| crystal | case | theory | remark | conversion reaction energy [eV] |
|---|---|---|---|---|
| clean (111) surface of bixbyite In2O3 | reaction In* + TaCl5(g) → [1 Ta in In's place, with 2 Cl adsorbed]* + InCl3(g) at a top In atom (originally bonded to 5 O), in-plane supercell area: 1.78 nm2 | r²SCAN+rVV10 | not checked against measurements | -3.98 |
| clean β-Ga2O3(010) surface | reaction Ga* + NbF5(g) → [1 Nb in Ga's place, with 2 F adsorbed]* + GaF3(g) at a top Ga atom (originally bonded to 3 O), in-plane supercell area: 1.37 nm2 | HSE06-D3(BJ)//r²SCAN+rVV10 | not checked against measurements; the surface is metastable, as it has a lower form | -2.10 |
| bare amorphous HfO2 | reaction Hf* + NbCl5(g) → [1 Nb in Hf's place, with 1 Cl adsorbed]* + HfCl4(g) at a top Hf atom (originally bonded to 5 O), 1.19 nm² cell | rev-vdW-DF2//r²SCAN+rVV10 | not checked against measurements; one patch of a glass that a learned potential made | -1.13 |
| clean α-Al2O3(0001) surface | reaction Al* + ZrCl4(g) → [1 Zr in Al's place, with 1 Cl adsorbed]* + AlCl3(g) at a top Al atom (originally bonded to 3 O), in-plane supercell area: 1.37 nm2 | rev-vdW-DF2//r²SCAN+rVV10 | not checked against measurements | -0.36 |